Calculated properties

gaseous Ru(dmpd)2, name: bis(2,4-dimethylpentadienyl)ruthenium by G0W0@ωB97X-D3(BJ)//ωB97X-D3(BJ) (remark: not checked against measurements) -> BE of occupied level 25 (levels counted from the highest, degeneracies grouped) 24.5 eV, BE of occupied level 26 (levels counted from the highest, degeneracies grouped) 25.9 eV
gaseous MoO2H(iPr-amd), name: (N,N'-diisopropylacetamidinato)hydridodioxomolybdenum by G0W0@ωB97X-D3(BJ)//ωB97X-D3(BJ) (remark: not checked against measurements) -> BE of occupied level 25 (levels counted from the highest, degeneracies grouped) 22.6 eV, BE of occupied level 26 (levels counted from the highest, degeneracies grouped) 24.0 eV, BE of occupied level 27 (levels counted from the highest, degeneracies grouped) 24.3 eV, BE of occupied level 28 (levels counted from the highest, degeneracies grouped) 25.5 eV, BE of occupied level 29 (levels counted from the highest, degeneracies grouped) 27.0 eV, BE of occupied level 30 (levels counted from the highest, degeneracies grouped) 27.5 eV